Compound, Symmetry, Case, Functional, Common logarithm of the number of mobile holes per cubic centimetre at room temperature
wurtzite ZnO, P63mc, "density: 18, kelvin: 300, masses: electron 0.2 hole 2.94", py-sc-fermi, 0.00